formula	space group	system	theory	in-plane Cauchy stress (σ1 + σ2)/2 under 0.8% biaxial strain [GPa]	in-plane Cauchy stress (σ1 + σ2)/2 under 2% biaxial strain [GPa]	in-plane Cauchy stress (σ1 + σ2)/2 under 4% biaxial strain [GPa]	in-plane Cauchy stress (σ1 + σ2)/2 under 6% biaxial strain [GPa]	in-plane Cauchy stress (σ1 + σ2)/2 under 8% biaxial strain [GPa]	in-plane Cauchy stress (σ1 + σ2)/2 under 10% biaxial strain [GPa]
CdTe	F-43m	in biaxial tension in (111), equal strains in the plane, free along its normal	r²SCAN	0.57	1.37	2.61	3.69	4.58	5.30